Calculated properties

Crystal, Space group, Case, Theory, Remark, Result
TiTa2NbC4, "R3m, rhombohedral", "(0001) plane strained biaxially by +2%, remaining dimensions unchanged", PET-MAD-S 1.6 (machine-learned potential), -, strain energy 14.79 meV/atom; average in-plane stress (tensile positive) 10.57 GPa
Cu3TeS3Cl, R3m, +1.6% biaxial strain in the (0001) plane, SevenNet-0 (machine-learned potential), -, strain energy 0.933 meV/atom; average in-plane stress (tensile positive) 0.522 GPa
Fe4Co3Pt, "Cmmm, orthorhombic", "+2% strain along [010], no Poisson relaxation", EAM (force field), -, strain energy 3.607 meV/atom; stress along the uniaxial loading direction (positive for tension) 4.951 GPa
ordered Ta0.5Nb0.5Co2, "F-43m, cubic", +2% axial strain in the [001] direction, PET-OMat-S (machine-learned potential), -, strain energy 3.724 meV/atom; stress along the uniaxial loading direction (positive for tension) 4.668 GPa
tetragonal lithium indium oxide, -, "(100) plane strained biaxially by +3.6%, remaining dimensions unchanged", DFT (PBEsol), doubtful, strain energy 16.75 meV/atom
Rh6PbGe, "P-6m2, hexagonal", "(0001) plane strained biaxially by +2.4%, remaining dimensions unchanged", SevenNet-0 (machine-learned potential), -, strain energy 20.37 meV/atom; average in-plane stress (tensile positive) 8.301 GPa
ordered ScIn0.5Ga0.5O3, "R3, rhombohedral", -1% axial strain in the [0001] direction, SevenNet-0 (machine-learned potential), -, strain energy 0.625 meV/atom; stress along the uniaxial loading direction (positive for tension) -1.694 GPa
ordered Hf0.5Ti0.5O2, "I-4m2, tetragonal", +1.5% equibiaxial strain in (110), CHGNet 0.3.0 (machine-learned potential), -, strain energy 2.707 meV/atom; average in-plane stress (tensile positive) 2.187 GPa
WSSe, "P-6m2, hexagonal", "(0001) plane strained biaxially by +2.4%, remaining dimensions unchanged", GFN1-xTB (tight binding), -, strain energy 13.74 meV/atom; average in-plane stress (tensile positive) 4.857 GPa
Pt3NiAl4, R3, +1% uniaxial strain along [1-100], DFT (PBEsol), -, strain energy 0.888 meV/atom; stress along the uniaxial loading direction (positive for tension) 2.081 GPa
HfGeSi2O8, I-4m2, "-3% biaxial strain in the (001) plane, other dimensions held", MACE-MPA-0 (machine-learned potential), -, strain energy 32.38 meV/atom; average in-plane stress (tensile positive) -18.53 GPa
HfZrCSe, "R3m, rhombohedral", "(0001) plane strained biaxially by +2.4%, remaining dimensions unchanged", WC, -, strain energy 21.64 meV/atom; average in-plane stress (tensile positive) 8.493 GPa
ordered Sr2Hg0.5Cd0.5Ge, "R-3m, rhombohedral", -3% equibiaxial strain in (11-20), SevenNet-l3i5 (machine-learned potential), -, strain energy 10.27 meV/atom; average in-plane stress (tensile positive) -1.964 GPa
CoPt2Ni3, "Cm, monoclinic", +2.4% equibiaxial strain in (100), EAM (force field), -, strain energy 5.793 meV/atom; average in-plane stress (tensile positive) 2.974 GPa
ordered ScIn0.5Al0.5O3, "R3, rhombohedral", "(0001) plane strained biaxially by +2%, remaining dimensions unchanged", r2SCAN meta-GGA, doubtful: two programs disagree under PBEsol, strain energy 13.34 meV/atom
K2TaVO6, Amm2, -1.5% biaxial strain in the (001) plane, DFT (PBEsol), -, strain energy 5.616 meV/atom; average in-plane stress (tensile positive) -4.976 GPa
Ni2In3, "P-3m1, trigonal", -2% equibiaxial strain in (0001), DFT (PBE), doubtful, strain energy 8.957 meV/atom
tungsten disulfide, -, "two-dimensional (2D) nanosheet, uniaxial ε = +4.5% along the shortest lattice translation", Stillinger-Weber (force field), -, "strain energy 20.42 meV/atom; in-plane uniaxial stress (+ tensile, − compressive) 4.988 N/m"
gray antimony (Sb), -, +0.5% axial strain in the [11-20] direction, PET-MAD-S 1.6 (machine-learned potential), -, strain energy 0.125 meV/atom; stress along the uniaxial loading direction (positive for tension) 0.264 GPa
Ti2CN, R-3m, +0.8% uniaxial strain along [0001], PET-MAD-S 1.6 (machine-learned potential), -, strain energy 0.716 meV/atom; stress along the uniaxial loading direction (positive for tension) 2.937 GPa
Pb3Zn2SeTe4, C2/m, "+1.6% uniaxial strain along [100], other dimensions held", r2SCAN meta-GGA, -, strain energy 0.604 meV/atom; stress along the uniaxial loading direction (positive for tension) 0.373 GPa
AuInSeTe, "R3m, rhombohedral", +2.4% axial strain in the [0001] direction, MACE-MPA-0 (machine-learned potential), -, strain energy 1.443 meV/atom; stress along the uniaxial loading direction (positive for tension) 0.569 GPa
ordered Sn0.4Si0.6, "C2/m, monoclinic", applied [001]–[010] shear of +2.4%, r2SCAN meta-GGA, -, strain energy 2.493 meV/atom; τ_shear 1.314 GPa
ordered Ga0.75Al0.25P0.75As0.25, "Amm2, orthorhombic", +2.4% axial strain in the [100] direction, DFT (PBE), -, strain energy 4.502 meV/atom; stress along the uniaxial loading direction (positive for tension) 2.791 GPa